According to r2SCAN on r2SCAN+rVV10 geometries, a surface Cu atom (bonded to 9 Cu, and to Cl of the adsorbate; level with the adsorbate-free surface's top heavy atom; one of 4 alike) beside reacted POCl3 (split into Cl2OP (on Cu) and Cl (on Cu)) on bare Cu(111) (coverage 1.14 per nm²) (remark: other products may be lower) has a net Bader charge of the copper atom in the ground state of 0.14 e, a Bader atomic charge q(Cu) in the core-hole final state, hole charge counted of 0.64 e and a range of initial-state Cu 2p3/2 core-level shifts among like atoms (max − min) of 0.07 eV.